Simulation summary

Q: What does rev-vdW-DF2 give for solid Tm(C2H12B2N)3(thf) (C2H12B2N has SMILES [BH3-][N+]([BH3-])(C)C) (P21/c molecular crystal with 4 formula units in the primitive unit cell)?
A: The mean Tm-O bond length is 2.334 Å, the mean Tm-B bond length is 2.799 Å, the shortest intermolecular H-H contact is 2.18 Å, the shortest intermolecular C-H contact is 2.81 Å and the shortest intermolecular B-H contact is 2.97 Å.